We ran r²SCAN on Zn interstitial at the Ga-core Lomer dislocation in GaP in F-43m (Burgers vector 1/2⟨110⟩, line along ⟨110⟩, glide plane (001), core structure: 5/7 ring, one defect per 15.4 Å of line) (remark: the crystal between the cell's cores is strongly sheared) and found that its dNN(Zn), bulk, q = +2 is 2.40 Å and its net charge on the zinc atom from Löwdin population analysis, for the bulk defect with total charge +2 is 1.44 e.
We ran r2SCAN+rVV10 on a surface O atom (bonded to 2 Ga, and to Si of the adsorbate; 0.2 Å below the adsorbate-free surface's top heavy atom; one of 2 alike) beside reacted SiH3(NiPr2) (split into C6H16NSi (on Ga and O) and H (on Ga)) on beta-Ga₂O₃ (010) (clean surface) (surface coverage 0.73 nm⁻²) (remark: the surface is metastable, as it has a lower form; other products may be lower) and found that its minimum bond distance r_min(O–Ga) is 1.91 Å, its length of the longest oxygen–gallium bond is 1.92 Å and its d(O–Si_ads) is 1.67 Å.
We ran GGA-PBEsol on antipolar Pbca-HfO₂ with 3.12% of the host cations replaced by magnesium and 6.25% by tantalum (cell and ions relaxed to zero stress, single Hf₂₉Ta₂MgO₆₄ SQS cell) (remark: not checked against measurements) and found that its energy above the polar orthorhombic phase (Pca2_1) is -16.0 meV per formula unit.
When the reaction Ru(EtCp)2* → Ru(EtCp)* + (EtCp)* on Ru(0001) precovered with 7.5 CO per nm² (supercell area of 1.59 nm²) is calculated with RPBE//rev-vdW-DF2 (remark: DFT didn't follow the whole path; the reactant is unbound in this method, so this means little), the reaction barrier measured from the adsorbed reactant is 1.52 eV.
When an H atom (neighbours Zn at 1.75 Å (which has 3 O), In at 1.98 Å (4 O), In at 2.02 Å (4 O); nearest O at 2.55 and 2.61 Å) at an O vacancy holding one H (charge 0; as H on metal; the missing O was bonded to 3 In; nearest metals In at 1.8 Å, In at 2.0 Å, In at 2.2 Å, Zn at 3.1 Å and Zn at 3.3 Å) in low-density a-InGaZnO₄ model with ρ = 4.75 g·cm⁻³ is calculated with r²SCAN (remark: not checked against measurements; a learned potential made the glass; it may ionize in a larger cell; this form is never the stable one in HSE06), the isotropic ¹H HFCC is 160 MHz, the A_min(¹H) (hyperfine principal value of smallest magnitude) is 155 MHz, the principal ¹H hyperfine coupling constant of intermediate magnitude is 156 MHz and the ¹H HFCC (largest-magnitude principal component) is 170 MHz.
We ran HSE06-D3(BJ)//r2SCAN+rVV10 on the etch step (*N)SiF3 + HF(g) + HF(g) → *NH + HF(g) + SiF4(g) (HF breaking the last Si-N back bond, with a second HF as the proton's relay; once the site has reacted with 2 HF) on amorphous Si₃N₄ slab bearing 4.3 NH₂ and 4.3 NH per square nanometer of surface (scission of the 1.68 Å bond at the Si with starting bonds Si-F 1.57, 1.58, 1.59 Å and Si-N 1.68 Å, in-plane cell area 1.16 nm²) (remark: r2SCAN+rVV10 missed its lab check on barriers; a barrierless path may exist; a higher saddle may lie on the way; its edge-sharing tetrahedra may be unusually reactive; one patch of a glass that a learned potential made; one site of one small amorphous model; the reference surface relaxed to a lower form; the saddle covers only a later part of the step; the surface is metastable, as it has a lower form) and found that its ΔE‡ measured from the separated reactants is -0.48 eV.
We ran optB88-vdW//rev-vdW-DF2 on the reaction Rh(hfac)(CO)2* → Rh(CO)2* + hfac* on Rh(111) precovered with 11.4 Al per nm² (1.57 nm² cell, hfac: hexafluoroacetylacetonate) (remark: the same calculation in rev-vdW-DF2 missed its lab check on clean surfaces' barriers; the layer has a lower arrangement that the search missed; the surface itself rearranges; the search may have missed a lower arrangement of the layer; it binds differently on the clean surface) and found that its transition-state destabilization relative to the clean surface, both energies referenced to the gas (positive = less stable) is -2.52 eV.
We ran DD-PBE0 on HSE06 geometries on a V_{Ge}-Hᵢ pair in diamond-cubic Ge (at the measured lattice, charge -2, spin 1/2, about Cs symmetry, nucleus: H with 1 Ge at 1.55 Å, part of the defect, 2.64 Å from the atom with the most spin) (remark: probably depends on the cell's size; sensitive to the k-mesh) and found that its isotropic hyperfine constant a of the ¹H nucleus is -1.03 MHz, its ¹H anisotropic hyperfine constant b (A∥ = a + 2b) is -1.24 MHz and its net spin within the atom's Voronoi cell is 0.021 electrons.
We ran PBEsol + non-self-consistent spin-orbit coupling on rescaled r2SCAN geometries on an isolated 2.97 nm thick (111) slab of OsSi in Pm-3m (35-atomic-layer slab, Si termination on both surfaces, 300 K, current ∥ [1-21]) (remark: not checked against measurements) and found that its width-normalized ballistic conductance is 10.5 G₀/nm, its area-specific ballistic conductance G_bal/A is 0.275 ×10¹⁵ S/m², its ballistic conductance per unit area relative to bulk is 0.803 and its (σ/τ)/(σ/τ)_bulk at equal constant τ is 0.492.
We ran harmonic transition-state theory on r2SCAN+rVV10//rev-vdW-DF2 on the H-elimination step cyclo[CH(CH₃)CH₂CH₂CH₂CH₂]* → cyclo[C(CH₃)CH₂CH₂CH₂CH₂]* + H* on a HfN(100) slab with Hf/N termination (remark: the same calculation in rev-vdW-DF2 missed its lab check on barriers) and found that its log10(kf/s⁻¹) at 200 °C is -1.9, its log10(kf/s⁻¹) at 300 °C is 0.5, its log10(kf/s⁻¹) at 400 °C is 2.2, its log10 of the reverse rate constant in s⁻¹ at 300 °C, per site at unit coverages is -4.4 and its log10 of the probability of reaction per surface impingement from the gas at 300 °C is -9.9.
We ran r2SCAN+rVV10 on Li/Ta co-doped rocksalt GaN with 12.5% Li and 12.5% Ta on the cation sites (cell and ions relaxed to zero stress, single Ga₃₆Li₆Ta₆N₄₈ SQS cell) (remark: not checked against measurements) and found that its cell length a is 4.253 Å.
When interstitial O near the a-HfO₂/a-InGa₃Zn₂O₈ interface (1.1 Å into the amorphous InGa3Zn2O8 from interface 1, bonded to 1 Hf + 1 O at charge +2, bonded to 1 Ga + 1 Hf + 1 In at charge -2, Fermi level at the VBM of amorphous InGa3Zn2O8, against O2 molecules) is calculated with HISS (remark: one site in one model; includes a wider rearrangement of the stack; not converged with the cell's size; not checked against measurements), the formation energy (q = -1) is 3.53 eV and the formation energy (q = -2) is 5.18 eV.
We ran RPBE//rev-vdW-DF2 on the reaction Ir(EtCp)(CO)2* → Ir(EtCp)(CO)* + CO* on Ir(111) precovered with 7.4 O per nm² (supercell area of 1.61 nm²) (remark: the saddle has no imaginary mode on a rigid slab) and found that its transition-state energy referenced to the vapor-phase reactant is 1.06 eV.
We ran HSE06 on r2SCAN geometries on a Zn atom (bonded to 3 O; to 4 O without the defect; 1.56 Å from the defect) at an O vacancy (charge 0; the missing O was bonded to 4 Zn; nearest metals Zn at 1.6 Å, Zn at 1.7 Å, Zn at 1.8 Å, Zn at 2.4 Å and Zn at 3.4 Å) in amorphous In-Zn oxide (In:Zn = 1:2) (remark: such values missed their lab check; a learned potential made the glass) and found that its ⁶⁷Zn quadrupole coupling constant (C_Q) is 15.8 MHz.
When B interstitial at the (111) coherent twin boundary in Al in Fm-3m is calculated with PBEsol on rescaled r2SCAN geometries (VASP) (remark: not checked against measurements), the minimum segregation energy over the fault sites (E_seg < 0 when bound) is -0.235 eV.
When an isolated 0.64 nm thick (110) slab of Al₂Au in Fm-3m (3 atomic layers thick, [001] transport direction, T = 300 K) is calculated with PBEsol on rescaled r2SCAN geometries (remark: not checked against measurements), the ballistic conductance per width G/W at -0.2 eV relative to the Fermi level is 6.74 G₀/nm, the ballistic conductance per width G/W at -0.1 eV relative to the Fermi level is 6.62 G₀/nm, the ballistic conductance per width G/W at +0.1 eV relative to the Fermi level is 6.47 G₀/nm and the ballistic conductance per width G/W at +0.2 eV relative to the Fermi level is 6.08 G₀/nm.
When a single Ag adatom on monolayer WS2 is calculated with transition-state theory on r2SCAN+rVV10 (remark: this method missed its lab check on barriers; only a scale, as the barrier is under 3 kT), the site-to-site jump frequency per path along the easiest direction at 25 °C is 8.7e+10 s⁻¹, the site-to-site jump frequency per path along the easiest direction at 100 °C is 1.4e+11 s⁻¹, the site-to-site jump frequency per path along the easiest direction at 250 °C is 2.3e+11 s⁻¹ and the site-to-site jump frequency per path along the easiest direction at 400 °C is 3.1e+11 s⁻¹.
When CH₃CH(CH₃)OH(ads) → CH₃CH(CH₃)O(ads) + H(ads) on Mo(110) at a (CH₃)₃CN precoverage of 2.9 nm⁻² (supercell area of 1.75 nm²) is calculated with rev-vdW-DF2 (remark: this method missed its lab check on clean surfaces' barriers), the reaction barrier measured from the adsorbed reactant is 0.19 eV.
We ran r2SCAN+rVV10 on the polar Pca2₁ phase of HfO₂ with 9.38 cat.% Al and 9.38 cat.% V (cell and ions relaxed to zero stress, single Hf₂₆Al₃V₃O₆₄ SQS cell) and found that its mass per unit volume is 9.371 g/cm^3 and its effective polar phonon frequency is 235 cm⁻¹.
When a zero-bias MIM junction of FE Hf₀.₅Zr₀.₅O₂(001) (Pca2_1) with W(110) on both sides (8 cation monolayers, ordered alloy, bcc W epitaxially strained to the film, abrupt interfaces, single domain, cubic fluorite reference for P, modified top interface (outermost cations all Al, 1/2 O vacancies per outermost cation), P directed from the film into the top electrode) is calculated with PBEsol with a finer k-mesh on r2SCAN+rVV10 geometries (remark: the same calculation in HSE06 missed its lab check), the electron injection barrier at the electrode to which the polarization points is 1.43 eV.
When Al(CH3)2Cl adsorbed on Al/Sc-terminated Al3Sc(111) precovered with 2.5 (MeCp) per nm² (supercell area of 2.03 nm²) is calculated with rev-vdW-DF2 (remark: this method missed its lab check on clean surfaces; the surface itself rearranges; the layer rearranges into a higher form than its reference, and a lower one may exist; may include a further rebuilding of the surface), the energy of adsorption (negative = exothermic) is -0.92 eV.
When an O vacancy in a stack of monoclinic HfO₂(010) sandwiched between Mo(110) electrodes (distance to the outermost electrode plane 6.7 Å, interface 1, in HfO₂ (monoclinic), coordination 4 Hf, sheet density 9.4×10¹³ cm⁻²) is calculated with r²SCAN (remark: one site in one model), the formal charge state of the defect at the electrode's EF is 0.00 e, the defect-to-electrode electron transfer (Bader charge analysis) is 0.01 and the d_min(Hf–Hf) across the vacancy is 3.37 Å.
We ran DD-PBE0 on HSE06 geometries on Tc_{Si} in low quartz (SiO₂) (charge +1, spin 1, about C2 symmetry, nucleus: Si with 4 O at 1.59 to 1.66 Å, 3.23 Å from the atom with the most spin, mean of 2 alike) (remark: the isotropic part lacks core polarization) and found that its A_iso(²⁹Si) is -5.10 MHz and its ²⁹Si anisotropic HFCC A_aniso (A∥ = A_iso + 2A_aniso) is -0.94 MHz.
When SiH₂Cl₂ on GaN(10-10) with every surface Ga bonded to one F and every surface N bonded to one H (not dissociated, surface concentration 1.01E14 cm-2) is calculated with r2SCAN+rVV10 (remark: at best metastable, as a reacted form is lower in r2SCAN+rVV10), the nearest nonbonded approach of adsorbate Cl to surface H is 2.73 Å, the largest adsorption-induced change in Si-Cl bond length is 0.009 Å and the largest adsorption-induced change in Si-H bond length is -0.006 Å.
When a Zn atom (bonded to 4 O at 1.88 to 2.03 Å) in amorphous In-Ga-Zn-O (In:Ga:Zn = 2:1:2) (pristine, quenched model 7) is calculated with r2SCAN with semicore states (remark: such values missed their lab check; a learned potential made the glass), the ⁶⁷Zn quadrupole coupling constant (C_Q) is 18.7 MHz.
We ran r2SCAN+rVV10//rev-vdW-DF2 on SiH₃SiH₂ adsorbed on the Ni/Si-terminated (111) surface of NiSi precovered with 0.6 iPr-dad per nm² (1.54 nm² cell, iPr-dad: 1,4-diisopropyl-1,4-diazabutadiene) (remark: the same calculation in rev-vdW-DF2 missed its lab check on clean surfaces; the clean surface's cell may differ in width) and found that its adsorption energy difference from the bare surface (positive if weaker) is -0.05 eV.
We ran transition-state theory on PBEsol with r2SCAN+rVV10's prefactor on a single Ta adatom on Pt(111) under 3% of biaxial compression (remark: not checked against measurements; only a scale, as the barrier is under 3 kT) and found that its site-to-site jump frequency per path along the easiest direction at 100 °C is 2e+11 s⁻¹, its site-to-site jump frequency per path along the easiest direction at 250 °C is 4.5e+11 s⁻¹ and its site-to-site jump frequency per path along the easiest direction at 400 °C is 7e+11 s⁻¹.
When interstitial Ag at the S core of the 30° Shockley partial in ZnS in F-43m (Burgers vector 1/6⟨112⟩, line along ⟨110⟩, glide plane (111), core structure: glide set, unreconstructed, one defect per 15.2 Å of line) is calculated with r²SCAN (remark: not checked against measurements), the +1/-1 charge-state transition energy in the bulk crystal, away from the dislocation, referenced to the bulk valence band edge is 2.66 eV.
When the etch step (*Si)Si(OH)3 + H2O(g) + NH3(g) → *SiH + NH3(g) + Si(OH)4(g) (H2O breaking the last Si-Si back bond, with NH3 as the proton's relay; once the site has reacted with 2 H2O) on Si(110) with a monolayer of H (one on each outermost Si atom) (cell area 1.25 nm²) is calculated with RPBE//r2SCAN+rVV10 (remark: r2SCAN+rVV10 missed its lab check on barriers; a higher saddle may lie on the way; the saddle covers only a later part of the step), the reaction barrier relative to the initial structure of the pathway is 0.94 eV and the ΔE‡ measured from the separated reactants is -0.64 eV.
We ran r2SCAN-D4//ωB97X-D3(BJ) on the gas-phase dissociation Sc(NH2)(OiPr)2 → Sc(OiPr)2 + NH2 (remark: not checked against measurements) and found that its ΔE_diss(0 K) is 4.04 eV.
When wurtzite-structure AlN containing 16.7 at.% calcium and 16.7 at.% titanium relative to total cations ((0001) layer under equibiaxial strain of +2%, one Al₃₂Ca₈Ti₈N₄₈ special quasi-random cell, domain-wall-free polarity inversion through the h-BN-like layered structure) is calculated with r²SCAN (remark: the same calculation in r2SCAN+rVV10 missed its lab check; real films switch at far lower fields), the intrinsic coercive field from the maximum slope of the switching path, forward is 23.5 MV/cm and the intrinsic coercive field from max. dE/dP along the path, backward switching is 21.6 MV/cm.
We ran r²SCAN on W_{Ga} in luzonite AlGa₃As₄ (ordered alloy) and found that its distance between W and its nearest neighbor As in the +1 charge state is 2.47 Å, its off-centre displacement of the W atom at charge +1 is 0.01 Å, its distance between W and its nearest neighbor As in the -1 charge state is 2.44 Å and its off-centre displacement of the W atom at charge -1 is 0.00 Å.